First-principles data

We ran DFT-r2SCAN on intragranular diffusion of Te in bulk Rh (remark: this method missed its lab check) and found that its Em of the Te–vacancy complex on Rh sites is 1.90 eV.